DFT results

* adsorbed BH on Mo(110) with preadsorbed B at 23.2 atoms/nm², in-plane cell area 1.12 nm²: rev-vdW-DF2 d_min(B_ads-B_surf) 1.90 Å, closest B(ads)–Mo(surf) contact 2.70 Å, B–H bond distance in the adsorbate 1.20 Å
* adsorbed BH3 on Ir(111) with preadsorbed B at 21.3 atoms/nm², in-plane cell area 1.03 nm²: rev-vdW-DF2 (remark: the surface itself rearranges; the search may have missed a lower arrangement of the layer) d_min(B_ads-B_surf) 1.70 Å, closest H(ads)–B(surf) contact 1.39 Å, longest boron-hydrogen bond length in the adsorbate 1.32 Å